Crystal  Symmetry  Case  Functional  Result
(010) TiTaSi₄ surface  #38  5.3 Å thick film  DFT-PBEsol  density of states within about 0.2 eV of the Fermi level 0.633 states/eV per atom
CsRb3Cl4  Im-3m  -  DFT-PBE  electron effective mass 0.37 m_e